Simulation summary

Formula  Symmetry  System  Theory  Remark  Result
wurtzite ZnO  P63mc  N on O's site next to Si on Zn's site, charge +1, Cs symmetry, local vibrational mode: the highest of 10, shared by the defect's N and Si  DFT (r2SCAN)  its lab check passed, but had no case like this  isotope shift of the harmonic wavenumber (³⁰Si in place of ²⁸Si at the defect's Si) -9.4 cm-1; isotope shift of the harmonic wavenumber (¹⁵N in place of ¹⁴N at the defect's N) -20.7 cm-1
fluorinated monoclinic ZrO₂(1̄11) at a coverage of 18.0 F nm⁻²  -  recoil ejection of ZrF from the surface, ZrF given 15.45 eV along the outward surface normal as one unit, bound to the surface by 3 Zr-O and 4 Zr-F bonds, Zr 1.80 Å beneath the top atom, 1.33 nm² cell, T = 0 K, one MD run  r2SCAN molecular dynamics  -  gain in potential energy (at 98.34 fs) 8.34 eV; gain in potential energy (at 119.46 fs) 8.09 eV; gain in potential energy (at 143.12 fs) 8.38 eV; gain in potential energy (at 166.72 fs) 8.26 eV; gain in potential energy (at 194.8 fs) 8.66 eV
initially unpassivated GaAs(110) with hydrogen adsorbed to an areal density of 5.9 atoms/nm²  -  in-plane supercell area: 1.35 nm2  r2SCAN+rVV10  -  mean Bader charge (added H bonded to 1 Ga) -0.35 e; mean H-Ga bond length (added H bonded to 1 Ga) 1.551 Å
magnesium oxide (MgO)  -  Hg substitutional on Mg, charge 0, atom: Mg with 6 O at 1.98 to 2.12 Å, 4.3 Å from the defect  r2SCAN ΔSCF  such values missed their lab check, which had only other elements; the frozen core may make Mg's shifts 10 to 20% too large  core-level Mg 2p binding-energy shift (relative to the perfect crystal) -0.25 eV; initial-state part of the Mg 2p shift (relative to the perfect crystal) -0.18 eV; final-state (screening) part of the Mg 2p shift (relative to the perfect crystal) -0.07 eV
adsorbate-free Mo(110)  -  C atom (bonded to 3 H and C) of intact adsorbed HNEtMe, coverage = 0.89/nm2  RPBE ΔSCF on r2SCAN+rVV10 geometries  not checked against measurements  core-level C 1s binding-energy shift (relative to C bonded to 3 H and C in gaseous HNEtMe, after adding the adsorbate-free surface's work function) -1.12 eV
orthorhombic yttrium fluoride  Pnma  Br substitutional on F, occupying the 4c position, with site-to-neighbor distances to 3 Y and 8 F averaging 2.63 Å  DD-RSH-CAM  a charge may not be stable  zero phonon line (electron capture at charge +1) 8.76 eV; relaxation energy (electron capture at charge +1) 1.59 eV; mean phonon energy (electron capture at charge +1) 49 meV; lower bound on the Huang Rhys factor (electron capture at charge +1) 32.8; classical barrier to nonradiative capture (electron capture at charge +1) 8.07 eV; emission peak if radiative (electron capture at charge +1) 7.17 eV
zinc-blende GaP  F-43m  Mg on Ga's site next to a vacancy of P, charge -3, spin 1/2, about Cs symmetry, nucleus: P with 4 Ga at 2.35 to 2.51 Å, 2.51 Å from the atom with the most spin, mean of 2 alike  r2SCAN on HSE06 geometries  the isotropic part lacks core polarization  isotropic ³¹P hyperfine coupling a 263 MHz; axial ³¹P hyperfine coupling b (A∥ = a + 2b) 22.5 MHz
sapphire (alumina)  -  Y substitutional on Al neighboring an O vacancy, spin magnetic moments of 1 and 0 μB in charge states +3 and +2, respectively  DFT (r2SCAN)  one charge would lose its carrier to a band; from an extrapolated curve; such barriers missed their lab check, and real ones can be far lower  classical capture barrier from the configuration-coordinate curves (hole capture at charge +2) 0.51 eV; Marcus capture barrier (hole capture at charge +2) 0.52 eV